First-principles data

Formula, Symmetry, Case, Method, Remark, Result
reaction Al(EtCp)Cl2* → AlCl2* + (EtCp)* on Al/Ni-terminated NiAl(110), -, -, rev-vdW-DF2, this method puts whole depositions too far uphill, reaction energy (each species adsorbed separately) 0.05 eV
gaseous Si(CF3), -, name: (trifluoromethyl)silicon, ωB97X-D3(BJ), -, Hirshfeld charge on the Si atom 0.21 e; Hirshfeld charge on the trifluoromethyl ligand -0.21 e; Hirshfeld spin population on the Si atom 0.90; Hirshfeld spin population on the trifluoromethyl ligand 0.10
wurtzite AlN, P63mc, "O on N's site next to interstitial H, charge +1, spin 1/2, about Cs symmetry, nucleus: Al with 3 N at 1.87 to 1.89 Å, 1 H at 1.96 Å and 1 O at 1.98 Å, 1.96 Å from the atom with the most spin, mean of 2 alike", HSE06, this charge is never the stable one; the isotropic part lacks core polarization, isotropic ²⁷Al hyperfine coupling a -27.2 MHz; axial ²⁷Al hyperfine coupling b (A∥ = a + 2b) 2.06 MHz
gas-phase ligand exchange between Mo(N(CH3)2)4 and SiH4 yielding Mo(N(CH3)2)3(SiH3) and HN(CH3)2, -, -, PBE0-D3(BJ)//ωB97X-D3(BJ), not checked against measurements, "activation enthalpy at 298 K (from separated reactants, triplet path) 119.9 kJ/mol"
the reaction AlH2I* → AlHI* + H* on Al/Ir-terminated IrAl(110), -, -, r2SCAN+rVV10//rev-vdW-DF2, the same calculation in rev-vdW-DF2 missed its lab check, energy of the transition state relative to the gas-phase reactant -4.16 eV
the gas-phase dissociation MnS2 → MnS + S, -, -, B2GP-PLYP-D3(BJ)//ωB97X-D3(BJ), not checked against measurements, bond dissociation energy at 0 K 2.87 eV
the reaction Ru(cymene)(chd)* → Ru(cyclo[CH2CHCHCHCHCH])(cymene)* + H* on Ru(0001) precovered with 3.8 NH per nm², -, "1.59 nm² cell, chd: 1,3-cyclohexadiene, cymene: p-cymene", optB88-vdW//rev-vdW-DF2, the same calculation in rev-vdW-DF2 missed its lab check on clean surfaces' barriers; it binds differently on the clean surface, "energy of the transition state less that on the clean surface, both relative to the gas 0.82 eV"
Si(111) with one H on each top Si atom, -, "etch step Cl(g) → Cl (on the site's own Si), with the surface's Si-Si (the named bond) parted (the first reaction of Cl• near the Si-Si back bond of (*Si)2SiCl2; once the site has reacted with 1 HCl), periodic surface cell, 1.15 nm² in area", rev-vdW-DF2//r2SCAN+rVV10, r2SCAN+rVV10 missed its lab check on barriers; a barrierless path may exist; a structure isn't fully relaxed; another bond may react more easily; its electronic state is in doubt; semilocal DFT tends to lower or remove radicals' barriers; the etchant has already bound at the start; the path was followed in a higher electronic state; the saddle may be that of another motion, activation barrier (from the start of the path) 0.19 eV
ZnO (zinc(II) oxide), -, "Ag(Zn) center, charge 0, spin 1/2, about C3v symmetry, nucleus: Ag with 4 O at 2.08 to 2.21 Å, part of the defect and with the most spin", PBEsol on HSE06 geometries, "transition-metal guests' couplings missed their lab check; the orbital term is left out, and may be large", isotropic ¹⁰⁷Ag hyperfine coupling a 42.1 MHz; axial ¹⁰⁷Ag hyperfine coupling b (A∥ = a + 2b) -22.1 MHz
amorphous In-Zn oxide (In:Zn = 1:5), -, "H atom (of a hydroxyl; nearest O at 0.972 and 2.23 Å; its O has Zn at 1.98 Å (which has 3 O), Zn at 2.06 Å (5 O), In at 2.27 Å (7 O)) at interstitial H (charge -1; as a hydroxyl; nearest metals Zn at 2.4 Å, Zn at 2.5 Å, Zn at 2.5 Å, Zn at 2.5 Å and Zn at 2.6 Å)", r2SCAN, "such values missed their lab check, which had only other elements; a learned potential made the glass; it may ionize in a larger cell; metals trap two of the electrons, and in HSE06 such forms are almost never as stable as charge +1", quadrupole coupling C_Q of ²H 0.279 MHz; field-gradient asymmetry η 0.02
amorphous porous organosilicate (SiCOH) with a 2:3 molar ratio of methyl groups to silicon (Si27C18O45H54 structural model), -, "one Cl2 molecule, bottleneck geometry for a single cell: centre to nearest atom of the empty glass 3.03 Å, shortest guest–glass separation Cl···H 2.64 Å", r2SCAN+rVV10, "not checked against measurements; the glass is a bond-switching model; for the intact gas, which may also react with the glass; a lower path may be missing", "barrier to permeation (highest point of the easiest path through the glass, relative to the free gas) -0.31 eV; barrier to diffusion (highest point of the easiest path through the glass, relative to the lowest site) 0.12 eV; zero-point correction to the barrier to permeation 0.01 eV"
tetragonal (P42/nmc) Hf0.5Zr0.5O2 with Gd on 6.25% of the cation sites and compensating vacancies on 1.56% of the O sites, -, "clamped to the polar phase's (001) plane at -1% biaxial strain, in its own lowest orientation, one quasi-random Hf15Zr15Gd2O63 cell", r2SCAN+rVV10, "not checked against measurements; the tetragonal cell is distorted, and is tetragonal only on average", shortest edge of the pseudocubic cell 5.007 Å; middle edge of the pseudocubic cell 5.188 Å; longest edge of the pseudocubic cell 5.216 Å